transition-state theory on r2SCAN+rVV10 predicts that the reaction CH3S* + H2 → MeSH + H* at a full inhibitor layer of methanethiol (bound by MeSH → CH3S* + ½ H2; 6.3 per nm²) on bare Ru(0001) surface (1.57 nm² cell, gas at 10 Pa) (remark: this method missed its lab check on layers' densities and losses) has a log10(k_des/s⁻¹) of the gaseous product at 250 °C of 7.4 and a log10 of the reaction probability at 250 °C of -11.2.

transition-state theory on optB88-vdW//r2SCAN+rVV10 gives H2 adsorbed on AlN(0001), with NH2 on three in four of the top Al atoms and NH3 on the rest, carrying the product of N-H* + Ru(EtCp)(NC4H4) → N-Ru(EtCp)* + pyrrole (1.00 nm² cell) (remark: not checked against measurements; the polar slab has an unscreened field; the precursor's own reaction is doubtful) an Arrhenius E_des for intact molecular desorption at 250 °C of 0.02 eV, a log10(k_des/s⁻¹) for molecular desorption at 150 °C of 12.3, a log10(k_des/s⁻¹) for molecular desorption at 250 °C of 12.4, a log10(k_des/s⁻¹) for molecular desorption at 350 °C of 12.4 and a log10(k_des/s⁻¹) for molecular desorption at 450 °C of 12.4.

transition-state theory on r2SCAN+rVV10 gives H2 adsorbed on model SiOCH surface (methylated a-SiO2, 2.8 Si-CH3 and 1.4 OH per nm²) bearing O-WCl4* formed from O-H* and WCl5 with release of HCl (1.45 nm² cell, gas at 10 Pa) (remark: not checked against measurements; one patch of a glass that a learned potential made; the reference surface relaxed to a lower form; the slab may have a lower form) a log10 of the equilibrium fractional coverage by the intact molecule at 250 °C, ignoring reactions of -6.9.

transition-state theory on r2SCAN+rVV10 predicts that the reaction Ru(dmbd)(CO)2* + H2 → RuH(CO)2(dmbd·H)* on hydroxylated monoclinic ZrO2(-111), with 4.5 bridging OH per nm², carrying the product of Ru(dmbd)(CO)3 → Ru(dmbd)(CO)2* + CO (1.33 nm² cell, gas at 10 Pa) (remark: not checked against measurements; an unconfirmed saddle; the product can fall back, so it assumes a further step that takes 1 s; with estimated vibrations) has a log10 of the net turnover frequency in s⁻¹ at 150 °C, neglecting competing reactions of -15.2, a log10 of the net turnover frequency in s⁻¹ at 250 °C, neglecting competing reactions of -14.3, a log10 of the net turnover frequency in s⁻¹ at 350 °C, neglecting competing reactions of -13.6 and a log10 of the net turnover frequency in s⁻¹ at 450 °C, neglecting competing reactions of -13.2.

transition-state theory on HSE06-D3(BJ)//r2SCAN+rVV10 predicts that the reaction O-H* + Mo(cht)(CO)3 → O-Mo(CO)3(cht·H)* (Mo(cht)(CO)3 = tricarbonyl(cycloheptatriene)molybdenum) on a-HfO2 with an OH site density of 6.7 sites/nm² (1.19 nm² cell, gas at 10 Pa) (remark: r2SCAN+rVV10 missed its lab check on sticking probabilities; a higher saddle may lie on the way; a lower path may exist; one patch of a glass that a learned potential made; with estimated vibrations) has a log10 of the first-order rate constant for reaction of the adsorbed species, in s⁻¹, at 250 °C of -5.6.

transition-state theory on r2SCAN+rVV10 predicts that MoCl5 adsorbed on a full inhibitor layer of (dimethylamino)trimethylsilane (bound by SiMe3(NMe2) → SiC5H14N* + ½ H2; 2.0 per nm²), less one molecule per cell, on bare Rh(111) surface (0.99 nm² cell, gas at 10 Pa) (remark: not checked against measurements; r2SCAN+rVV10's magnetism here may be an artefact; with estimated vibrations) has a log10 of the equilibrium fractional coverage by the intact molecule at 400 °C, ignoring reactions of 0.0.

r2SCAN+rVV10 gives H2 adsorbed on MoOF4-reacted amorphous WO3 (4.1 OH/nm², tungsten native-oxide model), i.e. after O-H* + MoOF4 → O-MoOF3* + HF (1.46 nm² cell) (remark: one patch of a glass that a learned potential made; the precursor's own reaction is doubtful) a d(H_ads–O_surf), shortest of 2.71 angstrom and a net Bader charge of the adsorbed molecule of 0.01 e.

ωB97M-V//r2SCAN+rVV10 predicts that the reaction GaCl3 → GaCl2* + Cl* at a full inhibitor layer of aniline (bound by aniline + OH* → C6H6N* + H2O; 4.5 per nm²) on a-Al2O3 with an OH site density of 7.2 sites/nm² (1.11 nm² cell) (remark: not checked against measurements; one patch of a glass that a learned potential made; the slab has a lower form) has an apparent activation energy relative to the separated reactants of 0.14 eV, a reaction barrier from the adsorbed state of 0.71 eV and a ΔETS, inhibited minus uninhibited surface, each at its best site of 2.03 eV.

r2SCAN+rVV10 gives the reaction C2H3O2* + H2O → AcOH + OH* at a full inhibitor layer of acetic acid (bound by AcOH + OH* → C2H3O2* + H2O; 3.8 per nm²) on disordered RuO2 layer on Ru(0001), with 3.8 OH per nm² (a model of ruthenium's native oxide) (1.57 nm² cell) (remark: this method missed its lab check on layers' densities and losses; one patch of a glass that a learned potential made; other bonds change too) a reaction energy including product desorption, relative to the separated reactants of 0.96 eV.

HSE06-D3(BJ)//r2SCAN+rVV10 predicts that HfCl4 adsorbed on a full inhibitor layer of butanethiol (bound by BuSH + NH2* → C4H9S* + NH3; 3.4 per nm²) on Si(100)(2×1) saturated with one NH2/H pair per dimer (all NH2 on one side of the row) (1.18 nm² cell) (remark: not checked against measurements) has a ΔE_ads for the molecularly adsorbed state (negative = stable) of -1.08 eV.

rev-vdW-DF2//r2SCAN+rVV10 gives the reaction [C2H3O2]* + HfCp(OMe)3 → OMe* + [C2H3O2]Hf(C5H5)(OMe)2* (HfCp(OMe)3 = (cyclopentadienyl)trimethoxohafnium) at a full inhibitor layer of acetic acid (bound by AcOH → C2H3O2* + ½ H2; 6.7 per nm²) on bare Cu(111) surface (1.48 nm² cell) (remark: not checked against measurements; a product has no bond to the surface, and might desorb; a surface atom is drawn up, over an unknown barrier) a reaction energy to the adsorbed products, relative to the separated reactants of 1.33 eV.

optB88-vdW//r2SCAN+rVV10 gives the reaction O-H* + MoOCl4 → O-MoCl4(OH)* on hydroxylated rutile SnO2(110), with 4.7 terminal OH and 4.7 bridging OH per nm² (1.29 nm² cell) (remark: r2SCAN+rVV10 missed its lab check on barriers; a lower, reacted state exists; includes a surface proton's move; other bonds change too; sensitive to the slab's thickness; the saddle may be that of another motion) a reaction barrier from the adsorbed state of 0.77 eV.